DFT results

CsHf3Bi4Sb in Pmmm was studied in r2SCAN meta-GGA, where its magnetization M equals 0.0 Bohr magnetons per atom.
Within r2SCAN meta-GGA, Mo3Fe2GaN in Fd-3m is found to have a bulk modulus B0 of 252 GPa.
Lu2BC2 in I4/mmm was studied in r2SCAN meta-GGA, where its resistivity ρ at 300 K equals 23 micro-ohm cm.
Within strained cells' stresses (r²SCAN), half-Heusler FeTiTe (temperature: 300, bands: hse06, carriers: holes, doping: 19) is found to have a longitudinal modulus used as AMSET input of 268 GPa.
Within r²SCAN, for the best-conducting or the mean polarisation, Cu2SCl in R3m is found to have a lowest plasmon energy (best-conducting or mean polarization) of 2.08 eV.
K2Mg3Te4 in Cm was studied in r²SCAN+rVV10, where its modulus of rigidity equals 10 GPa and its elastic modulus equals 25 GPa.
Zn4GeO6 in P3 (carriers: electrons) was studied in PBEsol, with HSE06's band energies, where its μn from full matrix elements, maximum over axes equals 120 cm²/(V s), its basal-plane electron mobility (tetragonal, trigonal or hexagonal crystal) equals 120 cm²/(V s), its μn (∥ c) equals 110 cm²/(V s), its electron mobility weighted by the density-of-states effective mass to the power 3/2 equals 20 cm²/(V s), its electron momentum relaxation time equals 21 fs and its magnitude of the Seebeck coefficient at an electron concentration of 10¹⁸ cm⁻³ in that model equals 300 uV/K.
Within r²SCAN with independent particles and HSE06's gap, HgIn2Se2 in P-3m1 is found to have a variation of the optical absorption onset with polarisation of 1.08 eV, an independent-particle electronic dielectric constant of 8.24, a photovoltaic efficiency limit for an absorber thickness of 500 nm of 28.6 % and an abs. coeff. (589 nm) of 3.43 per μm.
Y3Ag2AuTe6 in P31m was studied in HSE06 hybrid DFT, where its atomic volume equals 32 Å³ per atom.
Within r2SCAN meta-GGA, Be2PO3N in P2_1/m is found to have a magnetization M of 0.0 Bohr magnetons per atom.
Within r2SCAN meta-GGA, HfTa4C4 in I4/m is found to have a calculated electronic band gap of 0.0 eV.
Within Boltzmann equation in r²SCAN+U, Zn2NiSeO6 in C2/c (remark: without scattering by spins) is found to have a lattice thermal conductivity anisotropy κ_max/κ_min at 300 K (r2SCAN+U, BTE) of 1.51, a lowest directional κL at 300 K (r2SCAN+U, phonon BTE) of 8.82 W/(m·K) and a r2SCAN+U direction-averaged lattice thermal conductivity κL at 300 K of 11.4 W/(m·K).
BaYAlTiO6 in Cm was studied in at 0 K, r²SCAN, where its largest component of the clamped Pockels tensor equals 17.84 pm/V, its largest clamped electro-optic figure of merit n³r/ε with ε along the field equals 4.20 pm/V and its clamped (n³r)_max equals 181.8 pm/V.
Mg2PbAs2 in P-3m1 was studied in a fit to the RPA's screening (on r²SCAN's bands), where its range-separation parameter μ equals 1.14 Å⁻¹.
Within anisotropic Eliashberg theory in PBEsol, Y3Ni2B6 in Immm is found to have a critical temperature within the anisotropic Migdal–Eliashberg formalism of 0.5 K.
Within r2SCAN meta-GGA, Nb3W in P4/mmm is found to have an atomic volume of 17 Å³ per atom.
LaAu3In2 in P6_3/mmc was studied in r2SCAN meta-GGA, where its magnetization M equals 0.0 Bohr magnetons per atom.
Sc7O8 in Fm-3m was studied in DFT (PBEsol), where its heat of formation equals -3.2 eV per atom.
Sr3Ti2TaO9 in P-3c1 was studied in r2SCAN meta-GGA, where its atomic volume equals 12 Å³ per atom.
Zr5Ta2Nb5O5N15 in Cm was studied in r2SCAN meta-GGA, where its density equals 6.08 g/cm³, its E_compound − E_competing phases equals 9 meV/atom and its cohesive energy of the solid equals 6.93 eV per atom.
TlSe-type InGaTe2 was studied in r2SCAN meta-GGA, where its density equals 5.90 g/cm³, its E_compound − E_competing phases equals 103 meV/atom and its cohesive energy of the solid equals 2.80 eV per atom.
Within r²SCAN+rVV10, with independent particles, La5Zn2O2 in Ima2 is found to have an extinction coefficient κ of the film at a wavelength of 248 nm of 1.36 and a thin-film refractive index (n) at λ = 248 nm of 1.45.
Within r²SCAN+U, Zr2TiO3 in P-62m is found to have an atomic volume of 12 Å³ per atom.
Within r²SCAN+rVV10, Li4Ca(O2)3 in P-6c2 is found to have a density of 2.39 g/cm³, an E_compound − E_competing phases of 118 meV/atom and a cohesive energy of the solid of 3.97 eV per atom.
Within r2SCAN meta-GGA, the (01-13) face of BaLa2GeSe2 in P-3m1 is found to have a surface energy of 0.6 J/m^2.
LuHf3NiRh3Bi4 in R3m was studied in r²SCAN+rVV10, where its atomic volume equals 21 Å³ per atom.
The (102) face of BaGeAs2 in I-42d was studied in r2SCAN meta-GGA, where its surface energy equals 0.5 J/m^2.
Within r2SCAN meta-GGA, the (010) face of CuBS2 in Pca2_1 is found to have an ionization energy of 5.6 eV.
Na2S3 in Pnma was studied in r²SCAN+rVV10, where its magnetization M equals 0.0 Bohr magnetons per atom.
Within Boltzmann transport at a constant relaxation time (r²SCAN's bands fitted to HSE06's, with spin-orbit coupling), K3SbS3 in P2_13 (temperature: 600, bands: hse06, doping: 21) is found to have a thermopower at 600 K for hole doping of 10²¹ cm⁻³ within the constant scattering time approximation of 199 uV/K, a hole conductivity effective mass at p = 10²¹ cm⁻³ and 600 K of 17.1 mₑ, a Fermi surface complexity factor at a hole concentration of 10²¹ cm⁻³ and 600 K of 0.1, a maximum p-type power factor at 600 K (τ = 10 fs) of 6.5 μW/(cm K²), a best-axis power factor S²σ at optimal hole doping at 600 K for a relaxation time of 10 fs of 6.5 μW/(cm K²) and a p-type PF_best/PF_worst at 600 K and the optimal doping for the best axis of 1.0.
Bi2Te3 in P6_3/mmc was studied in vdW-DF-cx, where its density equals 7.63 g/cm³ and its E_compound − E_competing phases equals 22 meV/atom. As measured, Bi2Te3 (R-3m) has a density of 7.5 g/cm³ (solid at its melting point).
The (0001) face of Y2InTe4 in R-3m was studied in r²SCAN+rVV10, where its surface energy equals 0.1 J/m^2.